DFT results

- LiMg4HgSi (P4/mmm): r2SCAN meta-GGA width of the spectral range with hyperbolic behavior 0.00 eV, chroma in the L*a*b* color space 8, CIE L* 78, colour coordinate a* 4, b* -7, smallest eigenvalue of the plasma frequency tensor 3.17 eV
- Pr<sub>2</sub>Co<sub>2</sub>Al (C2/c, no. 15): r2SCAN meta-GGA rigidity modulus 24 GPa, Young's modulus E 65 GPa
- TiP-type HfAs: r2SCAN meta-GGA r2SCAN resistivity of a square wire of width 8 nm at 300 K 55.1 uOhm cm
- In2S3 (Fddd): r2SCAN meta-GGA E<sub>form</sub> -0.73 eV/atom; vs measured: In2S3 (I41/amd): formation enthalpy = -0.7375 eV/atom (298 K)
- KPt<sub>2</sub>Se<sub>3</sub> (R-3m, no. 166): optB86b-vdW D<sub>calc</sub> 7.32 g/cm³, energy relative to the most stable decomposition products -20 meV per atom
- K<sub>4</sub>AuO (Cmcm, no. 63): r2SCAN, from the optical spectrum Drude plasma frequency 1.70 eV
- HfTa<sub>2</sub>Nb<sub>5</sub> (R-3m, no. 166): isotropic Eliashberg theory in r2SCAN superconducting T<sub>c</sub> within the isotropic approximation to Eliashberg theory 12.7 K
- beta-CdP<sub>2</sub>: AMSET (on r2SCAN's bands) μ<sub>e</sub> in the photodiode 91.9 cm2/V·s, mobility μ<sub>p</sub> of holes in the photodiode material 50.0 cm2/V·s
- α-GeS: Boltzmann transport at a constant relaxation time (r2SCAN's bands fitted to HSE06's, with spin-orbit coupling) n-type PF_max (600 K, τ = 10 fs) 60.4 μW/(cm K²), peak thermoelectric power factor (PF) for electrons along the most favorable axis at 600 K with a constant relaxation time of 10 fs 89.0 μW/(cm K²), p-type PF_max (600 K, τ = 10 fs) 38.8 μW/(cm K²), peak thermoelectric power factor (PF) for holes along the most favourable axis at 600 K with a constant relaxation time of 10 fs 54.2 μW/(cm K²), electron conductivity effective mass at n = 10²¹ cm⁻³ and 600 K 0.48 m₀, Seebeck coefficient at 600 K and an electron concentration of 10²¹ cm⁻³ in the constant relaxation time approximation -93 uV/K
- NaAgSb<sub>2</sub> (P2<sub>1</sub>2<sub>1</sub>2<sub>1</sub>, no. 19): HSE06 hybrid DFT atomic volume 27.9 Å^3/atom
- Mg2VN2F (P63/mmc): HSE06 hybrid DFT calculated direct band gap 1.33 eV
- GeSbTe<sub>3</sub> (R3m, no. 160): r2SCAN+D4 net magnetic moment μ 0.00 Bohr magnetons per atom